Simulation summary

When defect chalcopyrite zinc indium telluride is calculated with r²SCAN, the formation energy is -0.50 eV/atom.

We ran PBEsol on the VMnO$_4$ (100) surface [Cmmm] (12.6 Å slab) and found that its work function is 6.24 eV.

We ran PBE on the rock-salt caesium fluoride (110) surface (12.6 Å slab) (remark: doubtful: it includes the strain energy of another functional's geometry) and found that its surface energy is 0.22 J/m2.

When the NiCoSi$_2$ (010) surface [Pmn2$_1$] (5.2 Å slab) is calculated with r²SCAN, the density of states within about 0.2 eV of the Fermi level is 0.855 states/eV per atom.

When a two-dimensional crystal of ordered In$_{0.5}$Ga$_{0.5}$Se [Pmn2$_1$] (2 layers thick) is calculated with PBE+D3, the electron affinity is 4.37 eV.

We ran PBE on a neutral O interstitial (O$_\text{i}$) in Zn$_2$MgO$_3$ [P6$_3$mc] (36-atom host supercell) and found that its largest shift of a host atom is 0.794 Å.

We ran r²SCAN on a (10$\bar{1}$0) surface slab of CdO (cadmium monoxide) (thickness ≈ 12 Å, Cu substituted for the outermost Cd) and found that its density of states within about 0.2 eV of the Fermi level is 0.065 states/eV per atom, its spin polarisation near the Fermi level is -78.08 % and its largest spin moment on one atom is 0.573 μB.

We ran rVV10 on AlB5N6 [P-62m] and found that its bulk modulus is 124 GPa.

When a neutral O interstitial (O$_\text{i}$) in TiO$_2$ (titanium(IV) oxide) [P6$_2$22] (27-site supercell, μ_O at the O-rich limit) is calculated with PBE (remark: doubtful: it includes the strain energy of another functional's geometry), the formation energy is 1.14 eV.

When the ferroelectric lithium metaniobate (11$\bar{2}$0) surface (10.4 Å slab) is calculated with PW91, the ionization energy is 6.74 eV.

When the (11-20) surface of AgCoO2 [R-3m] (7.1 Å film) is calculated with r²SCAN, the electron affinity is 4.47 eV.

We ran BLYP on the (110) facet of vacancy-ordered double perovskite cesium hexabromoplatinate(IV) (11.3 Å slab) and found that its electron affinity is 4.75 eV.

When the neutral Si vacancy (V$_\text{Si}$) (site 8 of 8) in Si$_4$C [Cm] (30-atom host supercell) is calculated with PBEsol, the density of states within about 0.4 eV of the Fermi level is 0.220 states/eV per atom.

When HfTiN2 [C2] is calculated with optB88-vdW, the density of states within about 0.4 eV of the Fermi level is 0.397 states/eV per atom.

We ran PBE on a two-dimensional crystal of rhombohedral molybdenum(IV) sulfide (4 layers thick) (remark: doubtful) and found that its electron affinity is 4.22 eV. In experiments on MoS2 (P63/mmc), the electron affinity is 4 eV.

When the IrCS$_4$ (010) surface [P2$_1$/c] (8.5 Å slab) is calculated with PBEsol, the surface energy is 0.64 J/m2.